DFT results

Crystal, Case, Method, Remark, Gallium-69 contact hyperfine constant [MHz], Dipolar hyperfine coupling T(⁶⁹Ga) (A∥ = A_iso + 2T) [MHz]
hexagonal GaN, "Ga-site Sn complexed with Ga-site Mn, charge +1, spin 2, about C1 symmetry, nucleus: Ga with 4 N at 1.92 to 1.96 Å, 3.26 Å from the atom with the most spin", r2SCAN on HSE06 geometries, the isotropic part lacks core polarization; in a test radical the isotropic part was over 25% off the all-electron value, 21.5, 1.19